Computed values

When a Br dopant on an O site in tetragonal HfO2 is calculated with hybrid DFT (HSE06) (remark: this charge state isn't settled), the shortest Br–Hf separation, defect charge -2 is 2.51 Å and the Br off-site displacement, q = -2 is 0.46 Å.